Simulation summary

T′-La4Ni3O8 / DFT-LDA (remark: doubtful: it includes the strain energy of another functional's geometry) / ΔHf -2.78 eV/atom
rhombohedral PbGe9 (R3m) / hybrid DFT (HSE06) / ΔHf 0.10 eV/atom
orthorhombic K2CuBr (Cmcm) / hybrid DFT (HSE06) / ΔHf -0.78 eV/atom
Sc2TiGeC (P4/mmm) / DFT (PBEsol) / ΔHf -0.74 eV/atom
trigonal SrRuIrS6 (P312) / SevenNet-l3i5 (machine-learned potential) / ΔHf -0.54 eV/atom
orthorhombic Li3Nb3Fe2OsSn3 (Imm2) / DFT (r2SCAN) / ΔHf -0.19 eV/atom
cubic IrRhAl2 (Fm-3m) / MACE-MPA-0 (machine-learned potential) / ΔHf -1.03 eV/atom
orthorhombic Ta2NbWRu2 (Cmmm) / MACE-MPA-0 (machine-learned potential) / ΔHf -0.28 eV/atom